The reaction O-[C4H12NSi]* + Ru(dmpd)2 → O-Ru(dmpd)* + [C4H12NSi]dmpd (Ru(dmpd)2 = bis(2,4-dimethylpentadienyl)ruthenium) at a full inhibitor layer of bis(dimethylamino)dimethylsilane (bound by SiMe2(NMe2)2 + H* → SiC4H12N* + C2H7N; 0.7 per nm²) on methylated amorphous SiO2 (a model of SiOCH), with 2.8 Si-CH3 and 1.4 OH per nm² (1.45 nm² cell, gas at 10 Pa) was studied in transition-state theory on rev-vdW-DF2//r2SCAN+rVV10 (remark: not checked against measurements; from a constrained structure, not a true saddle; one patch of a glass that a learned potential made; the slab may have a lower form; with estimated vibrations), where its log10 of the rate constant of the reaction from the adsorbed state in s⁻¹ (250 °C) equals -31.3.